Computed values

formula & system & method & remark & SD of E_f over sites next to voids (q = 0) [eV] \\
\hline
interstitial molecular N2 in amorphous indium gallium oxide (In:Ga = 3:1) & EF = EC, N2 gas reference & DD-PBE0 & a learned potential made the glass; not checked against measurements; without dispersion & 0.24 \\